Compound; Space group; Method; Theoretical E_gap [eV]; measured
β-SnSe; Cmcm; HSE06@PBE; 0.5; SnSe (orthorhombic, Pnma): band gap 0.9 eV